DFT (r2SCAN) gives a (110)-oriented surface of perovskite-type ScRh<sub>3</sub>B (terminated by a half-occupied layer of Rh, with ScRhB beneath) a work function of 4.23 eV.